Calculated properties

When a Sn substitutional on Hf in baddeleyite-type HfO$_{2}$ (net magnetization 0 μB (q = 0), 1 μB (q = -1)) is calculated with HISS (remark: one charge is never the lowest (negative U)), the mass-weighted displacement ΔQ between the charge states (0/-1) is 2.22 amu^½ Å and the largest displacement of an atom between the charge states (0/-1) is 0.22 Å.
We ran DFT-HSE06 on the Si self-interstitial in beta-Si$_{3}$N$_{4}$ (total spin moment of 1 μB in the -3 charge state and 0 μB in the -4 charge state, with a metastable structure in the -4 charge state) (remark: an unsure charge correction) and found that its mass-weighted displacement ΔQ between the charge states (-3/-4) is 0.98 amu^½ Å and its largest displacement of an atom between the charge states (-3/-4) is 0.07 Å.
When oxygen vacancy near the a-Al$_{2}$O$_{3}$/a-InGaZnO$_{4}$ interface (z = 3.2 Å into a-Al$_{2}$O$_{3}$ (z = 0 at interface 1), bonding neighbors: 4 Al) is calculated with DFT-HSE06 (remark: one site in one model; one charge is only metastable; the defect moves or rebonds away from this site; a lower structure may be missing; this method missed its lab check; includes rebonding), the mass-weighted displacement ΔQ between the charge states (+2/0) is 13.5 amu^½ Å.
We ran DFT-HSE06 on a Pd substitutional on Si in 4H-SiC (Si(h) site, total magnetization 1 μ_B (q = +1) and 2 μ_B (q = 0)) and found that its mass-weighted displacement ΔQ between the charge states (+1/0) is 0.73 amu^½ Å and its largest displacement of an atom between the charge states (+1/0) is 0.09 Å.
When a defect pair of a substitutional Sb dopant and a lattice vacancy in c-Si (net magnetization 0 μB (q = +1), 1 μB (q = 0)) is calculated with DD-r2SCAN (remark: the spin is unsure), the mass-weighted displacement ΔQ between the charge states (+1/0) is 1.51 amu^½ Å and the largest displacement of an atom between the charge states (+1/0) is 0.16 Å.
When an O vacancy in β-Ga$_{2}$O$_{3}$ in C2/m (O site with Ga coordination number 3 and average bond distance 1.91 Å, supercell moment 0 μB for charge +2, 1 μB for charge +1, metastable atomic arrangement for charge +2) is calculated with DFT-r2SCAN (remark: one charge is never the lowest (negative U)), the mass-weighted displacement ΔQ between the charge states (+2/+1) is 9.26 amu^½ Å and the largest displacement of an atom between the charge states (+2/+1) is 1.04 Å.
We ran DFT-r2SCAN on an Ir interstitial in quartz (SiO$_{2}$) in P3$_{2}$21 (total spin moment of 1 μB in the +2 charge state and 2 μB in the +1 charge state, with a metastable structure in the +1 charge state) and found that its mass-weighted displacement ΔQ between the charge states (+2/+1) is 6.77 amu^½ Å and its largest displacement of an atom between the charge states (+2/+1) is 0.48 Å.
When interstitial H near the interface of pseudomorphic Si0.5Ge0.5 on Si(001) (4.1 Å into the Si from interface 1, bonded to 2 Si at charge +1, bonded to 1 Si at charge -1) is calculated with DFT-HSE06 (remark: one site in one model; this method missed its lab check; includes rebonding), the mass-weighted displacement ΔQ between the charge states (+1/-1) is 4.9 amu^½ Å.
We ran DFT-HSE06 on a Cr substitutional on Ga in zinc-blende GaAs in F-43m (net magnetization 3 μB (q = 0), 4 μB (q = -1)) and found that its mass-weighted displacement ΔQ between the charge states (0/-1) is 2.78 amu^½ Å and its largest displacement of an atom between the charge states (0/-1) is 0.13 Å.
When Sn on Ga's site next to a vacancy of O in InGaZnO4 in P2/m (with its cations ordered, on the O site with 2 Ga + 2 Zn neighbours at a mean 1.99 Å, net spin 0 μB at charge +3 and 1 μB at charge +2, in a metastable form at charge +3) is calculated with DD-r2SCAN (remark: one charge is never the lowest (negative U); the pair isn't bound at some charges), the mass-weighted displacement ΔQ between the charge states (+3/+2) is 5.35 amu^½ Å and the largest displacement of an atom between the charge states (+3/+2) is 0.40 Å.
We ran DFT-HSE06 on interstitial H near the interface of SiO2 on the polar faces of 4H-SiC (2.0 Å into the amorphous SiO2 from interface 2, the C face, (000-1), of 4H-SiC against SiO2, bonded to 1 O at charge +1, bonded to 1 C at charge -1) (remark: one site in one model; its depth differs with its charge; this method missed its lab check; includes rebonding) and found that its mass-weighted displacement ΔQ between the charge states (+1/-1) is 8.3 amu^½ Å.
When Ca on Ga's site next to interstitial H in wurtzite GaN in P63mc (net spin 1 μB at charge +1 and 0 μB at charge 0) is calculated with HISS, the mass-weighted displacement ΔQ between the charge states (+1/0) is 2.02 amu^½ Å and the largest displacement of an atom between the charge states (+1/0) is 0.14 Å.
We ran DFT-HSE06 on V_O defect in the interface region of SiO$_{2}$ on Si(110) (z = 0.6 Å into a-SiO$_{2}$ (z = 0 at interface 2), bonding neighbors: 2 Si) (remark: one site in one model; one charge is only metastable; not converged with the cell's size; this method missed its lab check; includes rebonding) and found that its mass-weighted displacement ΔQ between the charge states (+2/0) is 15.1 amu^½ Å.
We ran DFT-r2SCAN on a C interstitial in wurtzite AlN (net magnetization 0 μB (q = +4), 1 μB (q = +3)) (remark: one charge is never the lowest (negative U); the same atoms are lower as another defect; an unsure charge correction) and found that its mass-weighted displacement ΔQ between the charge states (+4/+3) is 1.55 amu^½ Å and its largest displacement of an atom between the charge states (+4/+3) is 0.21 Å.
We ran DD-r2SCAN on a C interstitial in corundum (Al$_{2}$O$_{3}$) (net magnetization 1 μB (q = +3), 0 μB (q = +2)) (remark: the same atoms are lower as another defect) and found that its mass-weighted displacement ΔQ between the charge states (+3/+2) is 3.37 amu^½ Å and its largest displacement of an atom between the charge states (+3/+2) is 0.42 Å.
We ran DFT-HSE06 on interstitial H near the interface of Si$_{3}$N$_{4}$ on the polar faces of GaN (5.4 Å into the GaN from interface 2, the N face, (000-1), of GaN against Si3N4, bonded to 1 Ga + 1 N at charge +1, bonded to 3 Ga at charge -1) (remark: one site in one model; this method missed its lab check; includes rebonding) and found that its mass-weighted displacement ΔQ between the charge states (+1/-1) is 7.4 amu^½ Å.